Computed values

Task: estimate the DFT-r2SCAN result for NaBeAsO₄ in I4̄.
Answer: K/μ 1.60, longitudinal elastic wave velocity (v_l) 5.97 km s⁻¹, transverse elastic wave velocity v_t 3.49 km s⁻¹, average elastic wave velocity v_m 3.87 km s⁻¹, Debye temperature θ_D 503 K and theoretical minimum κ_L 1.4 W/(m K)